Computed values

We ran r2SCAN + T-matrix and Boltzmann transport on the point defect H_i in 4H-silicon carbide (4H host, 1×10²⁰ defects per cm³ in charge state -1, scattering by free electrons and holes omitted) (remark: this method missed its lab check on dopants that give free carriers; the defect's scattering is probably a little low) and found that its mean phonon-defect scattering rate (2 THz) is 0.12 ns⁻¹, its mean phonon-defect scattering rate (3 THz) is 0.65 ns⁻¹, its mean phonon-defect scattering rate (4 THz) is 2.5 ns⁻¹, its mean phonon-defect scattering rate (6 THz) is 44 ns⁻¹, its mean phonon-defect scattering rate (8 THz) is 130 ns⁻¹ and its mean phonon-defect scattering rate (12 THz) is 48 ns⁻¹.
We ran HSE06 (partly with r2SCAN force constants) + T-matrix and Boltzmann transport on the point defect La_Al in wurtzite aluminum nitride in P63mc (N_defect = 1E+20 cm-3, zero defect charge) (remark: the same calculation in r2SCAN missed its lab check; from a small supercell, whose images affect the defect strongly) and found that its mean phonon-defect scattering rate (2 THz) is 20 ns⁻¹, its mean phonon-defect scattering rate (3 THz) is 680 ns⁻¹, its mean phonon-defect scattering rate (4 THz) is 110 ns⁻¹, its mean phonon-defect scattering rate (6 THz) is 86 ns⁻¹, its mean phonon-defect scattering rate (8 THz) is 120 ns⁻¹ and its mean phonon-defect scattering rate (12 THz) is 100 ns⁻¹.